Calculated properties

| formula | symmetry | case | experimental value | functional | remark | E_surf [J m-2] |
|---|---|---|---|---|---|---|
| β-Si3N4 | P63/m | (0001) surface, 7.3 Å film | Si3N4 (phase not stated): mean surface energy 1.8 J/m² (clean powder) | r2SCAN+D3(BJ) | doubtful: it includes the strain energy of another functional's geometry | 3.24 |
| (11-20) Ga2CS surface | No. 160 | 7.0 Å film | - | PBE+D3(BJ) | doubtful: it includes the strain energy of another functional's geometry | 1.21 |
| (11-20) TaHgS2 surface | No. 166 | 8.3 Å film | - | PET-MAD-S 1.6 (machine-learned potential) | - | 0.53 |
| (100) ordered Mg0.5Zn0.5O surface | No. 65 | 15.7 Å film | - | PBE | - | 2.69 |
| (001) rocksalt indium(III) nitride surface | No. 225 | 9.4 Å film | - | LDA (VWN) | doubtful: it includes the strain energy of another functional's geometry | 1.12 |
| (10-10) H-phase Ti2AlC surface | - | 8.0 Å film | - | PET-MAD-S 1.6 (machine-learned potential) | - | 2.79 |
| (100) Mg2Cu2SnSb surface | No. 31 | 8.7 Å film | - | PBEsol | - | 0.97 |
| (110) face-centered cubic rhodium metal surface | - | 4.0 Å film | - | SevenNet-0 (machine-learned potential) | - | 1.98 |
| (110) thortveitite-type cadmium pyrovanadate surface | - | 5.4 Å film | - | rSCAN | doubtful: it includes the strain energy of another functional's geometry | 0.56 |
| dhcp Al | P63/mmc | (10-10) surface, 7.4 Å film | Al (fcc, Fm-3m): mean surface energy 1.169 J/m² (polycrystal, ultrasonic measurement) | PET-OMAD-S (machine-learned potential) | - | 0.97 |
| (010) TiNiS2 surface | No. 44 | 16.9 Å film | - | PBEsol | - | 1.52 |
| GaAlNAs | R3m | (11-20) surface, 7.1 Å film | - | PBEsol | - | 0.31 |
| (110) fcc lithium metal surface | - | 9.2 Å film | - | MEAM (force field) | - | 0.43 |
| (001) TiGe2O6 surface | No. 5 | 5.8 Å film | - | r2SCAN | doubtful: it includes the strain energy of another functional's geometry | 1.58 |
| (010) Ga3P2As surface | No. 44 | 5.9 Å film | - | PBE | - | 0.77 |
| (010) nickel monosilicide surface | No. 59 | 6.5 Å film | - | PET-OMat-S (machine-learned potential) | - | 1.67 |
| CrGeTe2 | P-3m1 | (10-10) surface, 14.4 Å film | - | PBE | - | 0.23 |
| (10-10) tungsten mononitride surface | No. 186 | 10.0 Å film | - | r2SCAN | doubtful: the cells may differ in a second way, such as a distortion that only some of them made, so their differences needn't come from the stated change | 1.17 |
| (110) silicon dioxide surface | No. 82 | 6.3 Å film | SiO2 (phase not stated): mean surface energy 0.287 J/m² | optB88-vdW | doubtful: it includes the strain energy of another functional's geometry | 1.73 |
| (11-20) AlCu surface | No. 166 | 5.5 Å film | - | PET-OMat-S (machine-learned potential) | - | 1.22 |
| (10-10) wurtzite cadmium telluride surface | No. 186 | 15.9 Å film | - | PBEsol | - | 0.25 |
| MnBi | P63/mmc | (10-10) surface, 11.0 Å film | - | PET-OMat-S (machine-learned potential) | - | 0.64 |
| (11-20) lanthanum yttrium oxide surface | No. 156 | 7.6 Å film | - | PBE | - | 0.99 |
| cementite (iron carbide) | No. 62 | (100) surface, 10.0 Å film | - | SevenNet-0 (machine-learned potential) | - | 2.89 |